First-principles data

PbYCl5 (space group P-1) | r²SCAN+rVV10 | density 4.48 g cm⁻³ | energy relative to the most stable decomposition products 3 meV atom⁻¹ | crystal binding energy relative to isolated atoms 4.17 eV per atom
rhombohedral chromium oxide (Cr5O8) (space group R-3m, No. 166) | r2SCAN | magnetization M 0.2 μB per atom
orthorhombic strontium chromium oxide (Sr3CrO5) (space group Pmmm, No. 47) | r²SCAN+U | atomic volume 14 Å^3/atom
orthorhombic mercury aluminum chromium fluoride (HgAl2CrF8) (space group Cmmm, No. 65) | r²SCAN+U | enthalpy of formation -3.2 eV per atom
orthorhombic CoO2H (cobalt oxyhydroxide) (space group Pnnm, No. 58) | PBE | magnetization M 0.0 μB per atom
monoclinic lithium chromium oxide (Li4Cr5O11) (space group C2/m, No. 12) | r2SCAN | density 4.20 g cm⁻³ | crystal binding energy relative to isolated atoms 5.01 eV per atom | N(EF) 0.312 per eV per atom
triclinic copper vanadium fluoride (CuVF6) (space group P-1, No. 2) | r²SCAN+U | max. atomic moment 0.77 μB | saturation magnetisation μ_0M_s 0.00 T | energetic preference for ferromagnetism over the lowest-lying alternative ordering -28 meV per magnetic atom
monoclinic BaBiKO5Sr (space group Cc, No. 9) | r2SCAN | magnetization M 0.0 μB per atom
orthorhombic LuPtAl2 intermetallic (space group Cmcm, No. 63) | PBE | enthalpy of formation -1.0 eV per atom
orthorhombic samarium cadmium silicide (Sm7Cd6Si2) (space group Cmmm, No. 65) | PBEsol with Hubbard-I f levels | theoretical Eg in the Hubbard-I limit (zero or 4f-level-limited) 0.0 eV
monoclinic scandium tungsten oxide (Sc2WO5) (space group C2/c, No. 15) | r²SCAN+U | density 6.08 g cm⁻³ | energy relative to the most stable decomposition products 74 meV atom⁻¹
trigonal Ca5I10Pb2S2 (space group P3m1, No. 156) | HSE06 | theoretical VBM–CBM gap 2.3 eV